Calculated properties

WTaN2 (P3m1), +2% biaxial strain parallel to (11-20) / PBE / mean density of states in a window of roughly ±0.2 eV centred on EF: 0.760 states/eV per atom / mean Fermi velocity ⟨vF⟩: 2.657 10⁵ m/s / strain energy: 10.32 meV/atom / half-trace of the in-plane stress tensor (compression negative): 6.462 GPa
WMoSrBaO8 (I-4), lattice fixed to that of BaCaMoWO8 / HSE06 / calculated Eg: 5.48 eV
ZnCuO2 (P3m1) / r2SCAN / volume per atom: 11.5 Å3/atom
In8P7As (Cm), -1% biaxial strain parallel to (010) / r2SCAN / harmonic average of the effective mass of holes over crystal directions: 0.161 m0 / strain energy: 2.270 meV/atom / half-trace of the in-plane stress tensor (compression negative): -1.363 GPa
InSbSeTe2, ultrathin sheet / PBEsol (remark: doubtful) / valence band maximum below the vacuum level: 4.83 eV
CoAg (P4/nmm) / WC / net spin moment: 0.86 μB/atom
PtZrS4 (P2/m), ε_[010] = +2.4%, uniaxial / PBE+D3(BJ) / maximum distance from S to its first-shell neighbors: 2.567 angstrom / average transverse strain: -0.767 %
B2 PdTi (Pm-3m) / BLYP / calculated Eg: 0.00 eV
Cu2AgNi (I-4m2), ε_[110] = -2.4%, uniaxial / PBEsol / calculated Eg: 0.00 eV
NaGe3P3 (Pmc21), -1% biaxial strain parallel to (001) / PET-OMat-S+D3(BJ) (machine-learned potential) / strain energy: 1.119 meV/atom / half-trace of the in-plane stress tensor (compression negative): -0.844 GPa
Rh3LaSi2 (P6/mmm) / PBEsol / volume per atom: 16.3 Å3/atom
Ga3NAs2 (Imm2) / PET-MAD-S 1.6 (machine-learned potential) / Hill-averaged shear modulus GH: 53.35 GPa / Young's modulus (Voigt–Reuss–Hill average): 133.0 GPa
calomel (HgCl), -1% biaxial strain parallel to (100) / LDA (remark: doubtful) / harmonic average of the effective mass of holes over crystal directions: 0.724 m0
β-Zr, 1.5 GPa / PBEsol / calculated Eg: 0.00 eV [lab value: Zr (β (bcc), Im-3m) at ambient pressure: band gap 0 eV (metallic, no gap)]
Zn2LiO3 (C2/c), -2.4% [010] uniaxial strain, lateral dimensions fixed / r²SCAN+D3(BJ) (remark: doubtful) / mean density of states in a window of roughly ±0.4 eV centred on EF: 0.551 states/eV per atom
Zn5S3Se2 (R3m), +2.4% [1-100] uniaxial strain, lateral dimensions fixed / LDA / mean nearest-neighbour (NN) spacing: 2.341 angstrom / shortest Se–neighbor distance in the first coordination shell: 2.395 angstrom / maximum distance from Se to its first-shell neighbors: 2.429 angstrom